SiHOC(CH3)(CHC(CH3)(O))(ads) on Ru(10-15) | optB88-vdW//rev-vdW-DF2 (remark: the same calculation in rev-vdW-DF2 missed its lab check; a bond is so stretched that an adsorbate may be little more than its pieces; some starts fell apart, so it may be short-lived) | ΔEf [CH4(g)/H2O(g)/SiH4(g)/H2(g) reference] 0.99 eV
elementary step AlF2* + * → AlF* + F* on RuAl(100) with Al termination | r2SCAN+rVV10//rev-vdW-DF2 (remark: the same calculation in rev-vdW-DF2 missed its lab check) | activation barrier relative to the adsorbed reactant 0.80 eV
[RuF3(H2O)3]⁻(aq), octahedrally coordinated, singlet spin state | ωB97M-V/SMD//B3LYP-D4 with 12 explicit outer waters | total IAO charge on the outer water molecules -0.22 e
CuAl2 (space group I4/mcm), randomly placed interstitial N atoms, 2.9 per 100 lattice sites | r2SCAN on PBEsol geometries | density of states at the Fermi level 0.30 states/(eV atom)